Calculated properties

When a nearest-neighbor N_C–Va_C pair in carbon (C) (Fd3̄m, #227) (charge state -1, C_3v symmetry) is calculated with HSE06 at r2SCAN's lattice, the average distance between the defect N atom and 3 neighboring C atoms is 1.469 Å.